4H-SiC(0001) surface with every top-layer Si capped by one H, after 12.2 H per nm² are exchanged for Cl, removal of one surface atom as SiCl4(g), 0.98 nm² surface cell
functional: HSE06//r²SCAN+rVV10
remark: not checked against measurements; a rebuilt layer, which a real surface needn't reach; an upper bound; on the hexagonally stacked one of this polytype's two terraces
removal energy (at the easiest site found, with any ligands taken from the surface): 5.36 eV

I/Ru(0001) with 5.3 I atoms nm⁻² adsorbed on the originally clean surface, removal of one surface atom as Ru(g), 0.76 nm² surface cell
functional: RPBE//r²SCAN+rVV10
remark: not checked against measurements; an upper bound
removal energy (at the easiest site found, with any ligands taken from the surface): 7.22 eV